Ca₃Ag₂F₈ (space group P2/m, No. 10) by r2SCAN+SOC (remark: doubtful: it includes the strain energy of another functional's geometry) -> formation energy per atom -3.18 eV per atom
In₄B₄P₂Sb₅As (space group Fmm2, No. 42) by r2SCAN -> formation energy per atom 0.17 eV per atom